DFT results

r²SCAN+rVV10 gives a Cl atom (bonded to Hf) of intact adsorbed HfCl4 on bare Pt(111) surface (adsorbed at a surface density of 0.94 × 10¹⁴ per cm²) a Cl-Hf bond distance of 2.33 Å and a height above the topmost non-hydrogen atom of the adsorbate-free surface of 4.1 Å.

r²SCAN+rVV10 gives a Cl atom (bonded to Hf; accepting 2 H bonds from N; one of 4 alike) of intact adsorbed HfCl4 on TiN(111), with a full layer of NH in the places of the next N (coverage 1.08 per nm²) (remark: an idealized termination) a Cl-Hf bond distance of 2.46 Å, a closest H···acceptor contact distance in hydrogen bonds received from N–H groups of 2.26 Å and a height above the topmost non-hydrogen atom of the adsorbate-free surface of 2.8 Å.